Computed values

1. cubic C (Fd3̄m), Cu_C center, charge -2, spin 1/2, about Cs symmetry, nucleus: C with 3 C at 1.48 to 1.50 Å and 1 Cu at 1.78 Å, 1.78 Å from the atom with the most spin, mean of 2 alike: PBEsol on HSE06 geometries ¹³C Fermi contact term a 4.28 MHz, anisotropic ¹³C HFC A_aniso (A∥ = A_iso + 2A_aniso) 8.38 MHz, N↑ − N↓ in the atom's Voronoi cell 0.064 electrons
2. reaction C2* → 2 C* on N-terminated ε-TaN(10-11): harmonic transition-state theory on optB88-vdW//rev-vdW-DF2 (remark: the same calculation in rev-vdW-DF2 missed its lab check on barriers; a much lower path may exist) log10 of the forward rate constant in s⁻¹ at 200 °C -22.2, log10 of the forward rate constant in s⁻¹ at 300 °C -16.0, log10 of the forward rate constant in s⁻¹ at 400 °C -11.7, log₁₀(k_−1/s⁻¹), reverse step, per site with θ = 1 for each reacting adsorbate, T = 300 °C -7.4
3. antipolar orthorhombic (Pbca) Hf₀.₅Zr₀.₅O₂ co-doped with 3.12 cat.% Sc and 3.12 cat.% Ta, zero external stress, random alloy modelled by one Hf₁₅Zr₁₅ScTaO₆₄ SQS: r2SCAN+rVV10 (remark: not checked against measurements) total energy difference with respect to the polar Pca2_1 polymorph -16.7 meV per formula unit
4. tetragonal CuAl₂ (I4/mcm), Ti-Ti pair (Ti on Al's site), θ phase structure, 96-site supercell, 5.04 Å apart, on lattice sites 4.74 Å apart, sharing 1 host neighbour: RPBE on rescaled r2SCAN geometries (remark: not checked against measurements; may not be converged with the k-mesh) binding energy (positive for attraction) 0.007 eV
5. the aqueous equilibrium [Si(C2H3O2)(OH)3] + H2O ⇌ [Si(C2H3O2)(OH)4]⁻ + H⁺, ligand, in any protonation state: acetate: DLPNO-CCSD(T)/CBS//B3LYP-D4 plus ωB97M-V/SMD solvation with no outer waters and a literature proton hydration energy (remark: the same calculation in ωB97M-V/SMD missed its lab check; the method's mean absolute error on like measurements is 4.4 log units) pK_a at 25 °C 10.3
6. first transition state in the aqueous cleavage of the Si-O bond of Si(OH)2(O⁻)-OSiH3 (a cluster model of SiO2 in an alkali) by F⁻, 3 further explicit waters, etchant at 1 mol/L, associative path; at this point: Si-F forms: ωB97M-V/SMD//B3LYP-D4 (remark: continuum solvation is poor at so high a charge) Wiberg bond index (WBI) for the Si-O bond to the departing group 0.56, charge of the central Si in Knizia's intrinsic atomic orbital scheme 1.84 e, q_IAO(leaving O) -1.04 e, Wiberg bond index of the forming Si–F bond 0.28
7. aqueous reaction of H₃PO₄ with Si(OH)₃–NHSiH₃ (a molecular model of silicon nitride) to cleave the Si–N linkage, microsolvated by 3 extra waters, 1 mol/L etchant, associative route: ωB97M-V/SMD//B3LYP-D4 (remark: this method missed its lab check) G(reactant complex) − G(separated reactants) at 25 °C 27.4 kJ mol⁻¹, Gibbs free energy of the first transition state (Si-O bond formation) relative to the separated reactants at 25 °C 42.7 kJ mol⁻¹, Gibbs free energy of the intermediate (adduct) relative to the separated reactants at 25 °C 1.5 kJ mol⁻¹, Gibbs free energy of TS2 (Si–N bond cleavage) relative to the separated reactants at 25 °C 17.4 kJ mol⁻¹, ΔG(separated reactants → product complex) at 25 °C -33.9 kJ mol⁻¹
8. the gas-phase reaction HfCl3(NHEt) → HfCl3(NH2) + C2H4: transition-state theory on r2SCAN-D4//PBE0-D3(BJ) (remark: not checked against measurements) log10 of the high-pressure-limit rate constant in s⁻¹ at 200 °C -18.4, log10 of the high-pressure-limit rate constant in s⁻¹ at 300 °C -12.8, log10 of the high-pressure-limit rate constant in s⁻¹ at 400 °C -8.8
9. SiCl(CH₃)₂(a) → Si(CH₃)₂(a) + Cl(a) on the W(110) facet: harmonic transition-state theory on RPBE//rev-vdW-DF2 log10 of the forward rate constant in s⁻¹ at 200 °C 11.8, log10 of the forward rate constant in s⁻¹ at 300 °C 12.0, log10 of the forward rate constant in s⁻¹ at 400 °C 12.1, log₁₀(k_−1/s⁻¹), reverse step, per site with θ = 1 for each reacting adsorbate, T = 300 °C 6.2
10. MgO, Be_Mg center, charge state 0, optimized geometry with off-center Be, 1E20 defects/cc: HSE06 (partly with r2SCAN force constants) + T-matrix and Boltzmann transport (remark: the same calculation in r2SCAN missed its lab check) kL (T = 300 K, boundary scattering length 20 nm) 16.9 W/(m K), kL (T = 300 K, boundary scattering length 100 nm) 26.3 W/(m K), kL (T = 300 K, boundary scattering length 1000 nm) 35.7 W/(m K)
11. the gas-phase dissociative ionization e⁻ + Ga(NMe2)2 → Ga(NMe2)⁺ + NMe2 + 2 e⁻: ωB97M-V//ωB97X-D3(BJ) (remark: not checked against measurements) thermodynamic energy threshold E_thr at 0 K 8.32 eV
12. bare monoclinic HfO2(-111), reacted Cl2 (split into Cl (on O) and Cl (on Hf)), coverage 0.76 per nm²: r2SCAN on r2SCAN+rVV10 geometries (remark: other products may be lower) adsorbate-induced VL shift vs. the surface before adsorption 0.19 eV